{"compound": "CsTh2Ga5", "space_group": "R-3m", "method": "r2SCAN+rVV10", "heat of formation [eV/atom]": -0.58}
{"compound": "Ba2MoO4", "space_group": "I4/mmm", "method": "r2SCAN meta-GGA", "shear modulus of elasticity [GPa]": 59, "tensile modulus [GPa]": 153}
{"compound": "Ti3SiC", "space_group": "Cmcm, orthorhombic", "method": "r2SCAN meta-GGA", "theoretical bandgap [eV]": 0.00}
{"compound": "Mo2Re3O2N8H5", "space_group": "Cm, monoclinic", "method": "r2SCAN+rVV10", "cell volume per atom [Å3/atom]": 9.1}